First-principles data

With AM05, we obtain for orthorhombic Co5 Si1 in Amm2 a total magnetic moment per atom of 1.11 Bohr magnetons per atom.

Calculations on monoclinic Co1 Cu1 Ta10 in C2/m with MS-PBEl yield a total magnetic moment per atom of 0.08 Bohr magnetons per atom.

Calculations on CaFeOS in P21 (+2.4% biaxial strain in the (100) plane) with r2SCAN meta-GGA yield a total magnetic moment per atom of 0.00 Bohr magnetons per atom.

With HSE06 hybrid DFT, we obtain for tetragonal Gd1 S1 Sn1 in P4/nmm a total magnetic moment per atom of 2.34 Bohr magnetons per atom.

With r2SCAN meta-GGA, we obtain for monoclinic N3 V1 Zr2 in C2/m a total magnetic moment per atom of 0.36 Bohr magnetons per atom.

With r2SCAN meta-GGA, we obtain for triclinic Ag1 Al1 Mn1 Te3 in P1 a total magnetic moment per atom of 0.00 Bohr magnetons per atom.

With HSE06 hybrid DFT, we obtain for GeCu2O4 in Fddd (-1% biaxial strain in the (110) plane) a total magnetic moment per atom of 0.00 Bohr magnetons per atom.

Calculations on rhombohedral Fe1 K1 O6 Sc2 in R-3 with DFT (PBEsol) yield a total magnetic moment per atom of 0.30 Bohr magnetons per atom.